Calculated properties

ordered Hg0.5Zn0.5S (I-42d)
functional: PET-OMAD-S (machine-learned potential)
formation energy: -0.5 eV atom⁻¹

Hf4GeC3 (Pm-3m)
functional: GGA-PBEsol
formation energy: -0.5 eV atom⁻¹